Computed values

crystal, symmetry, system, theory, density of states within about 0.2 eV of the Fermi level [states/eV per atom], energy relative to the unstrained cell [meV/atom], "mean in-plane stress, positive in tension [GPa]"
NbWS2Se2, P3m1, +2% biaxial strain in the (0001) plane, GFN1-xTB (tight binding), 0.802, 7.477, 3.157